Computed values

When monoclinic Ag₂CuPt₂O₆ (C2/m) is calculated with r2SCAN, the m_e* is 1.60 m_e.

We ran r2SCAN on rhombohedral Ir₃Ga₄ (R-3m) and found that its average QTAIM atomic volume of Ir is 19.4 Å³ and its average QTAIM atomic volume of Ga is 11.8 Å³.

We ran r2SCAN+rVV10 on trigonal CsTlHgCl₆ (P312) and found that its E_above_hull is 48 meV/atom, its cohesive energy is 2.53 eV/atom, its ρ_calc is 4.04 g/cm3 and its ΔH_f (incl. SOC) is -1.212 eV/atom.

We ran r2SCAN+U on trigonal Ba₃ZnFe₂O₉ (P-3m1) and found that its Ba 5p electron count per atom (filled states) is 5.9, its centroid of the occupied Ba 5p PDOS (E_F = 0) is -9.75 eV, its Zn 3d electron count per atom (filled states) is 9.8, its centroid of the occupied Zn 3d PDOS (E_F = 0) is -5.41 eV, its Fe 3d electron count per atom (filled states) is 5.7 and its centroid of the occupied Fe 3d PDOS (E_F = 0) is -5.41 eV.

We ran r2SCAN+rVV10 on monoclinic Rb₂UPuS₄ (P2/m) and found that its Pu 5f electron count per atom (filled states) is 5.3, its centroid of the occupied Pu 5f PDOS (E_F = 0) is -1.18 eV, its S 3p electron count per atom (filled states) is 4.7 and its centroid of the occupied S 3p PDOS (E_F = 0) is -3.69 eV.

We ran r2SCAN on monoclinic La₄Pd₁₀In₂₁ (C2/m) and found that its mean atoms-in-molecules (AIM) charge on La is 1.41 e, its mean atoms-in-molecules (AIM) charge on Pd is -0.92 e and its mean atoms-in-molecules (AIM) charge on In is 0.17 e.

When hexagonal Zr₃NiPdAuAl₃ (P-6) is calculated with r2SCAN, the average interband ε₂ between 800 and 2500 nm is 43.

When tetragonal Ti₂FeIr₂CuAl₂ (P-4m2) is calculated with r2SCAN, the mean combined spin moment of each Fe atom and the polarization it induces is 1.16 Bohr magnetons.